Calculated properties

NiCu3 (space group Pmmm), -1.2% biaxial strain in the (001) plane; PBE; longest distance from Cu to its first shell of neighbours: 2.629 Å; strain normal to the (001) plane: 1.199 %